Computed values

Formula  Space group  System  Functional  Remark  Result
hexagonal SrTa$_4$O$_{11}$  P6$_3$22, #182  Y substituting for Ta (YTa) (site 1 of 2), 1/8 substitution  GGA-PBEsol  -  substitution energy E$_{sub}$ 4.03 eV
triclinic Ag$_8$Cu  P$\bar{1}$, #2  (100) slab, t$_{film}$ = 9.4 Å  HSE  doubtful: it includes the strain energy of another functional's geometry  surface energy σ 0.94 J/m2
hexagonal CsMo$_3$S$_3$  P6$_3$/m, #176  (0001) slab, t$_{film}$ = 6.6 Å  r2SCAN+rVV10  -  work function 3.99 eV
tetragonal B$_2$NP  P$\bar{4}$m2, #115  (100) slab, t$_{film}$ = 13.0 Å  PBEsol+D3(BJ)  doubtful: it includes the strain energy of another functional's geometry  surface energy σ 1.83 J/m2
monoclinic CsVCl$_6$  C2/m, #12  (010) slab, t$_{film}$ = 13.8 Å  GGA-PBEsol  -  surface energy σ 0.04 J/m2
In4Ga3AlP8  Pm  neutral In-on-Ga antisite (site 2 of 3), 32-atom cell, from the pure elements  rev-vdW-DF2  doubtful: it includes the strain energy of another functional's geometry  defect formation energy 0.59 eV
Z-phase NbCrN  -  neutral Nb vacancy (VNb), 24-atom host supercell  r²SCAN  -  electronic density of states near the Fermi level (within about 0.4 eV) 0.414 states/eV per atom
BaCu2HfSe4  I222  (010) surface, 11.5 Å film  r²SCAN  -  surface energy σ 0.19 J/m2
Zr2Sn  I4/mcm  neutral B interstitial, 24-atom cell  BLYP  -  electronic density of states near the Fermi level (within about 0.4 eV) 0.658 states/eV per atom
Ti3WSi8  C222  -  r2SCAN+D3(BJ)-ATM  -  electronic density of states near the Fermi level (within about 0.4 eV) 0.317 states/eV per atom
monoclinic BaIn$_3$Bi$_2$  C2/m, #12  (110) slab, t$_{film}$ = 15.9 Å  GGA-PBEsol  -  average distance from each atom to its closest neighbor 3.099 Å; geometric slab thickness excluding atomic radii 14.87 Å; shortest interatomic distance d$_{min}$ 2.919 Å
tetragonal Hf$_4$NiSn  P4/mcc, #124  (101) slab, t$_{film}$ = 8.4 Å  HSE  -  work function 3.70 eV